Calculated properties

| Compound | Space group | System | Method | Result |
|---|---|---|---|---|
| AgPS₃ | C2/m, monoclinic | - | PBE+D3(BJ) | CBM effective mass 2.49 m₀ |
| MgSn5O6 | Pm | sheet, 2 layers | revTPSS | hole effective mass mh* harmonically averaged over directions 1.581 m₀ |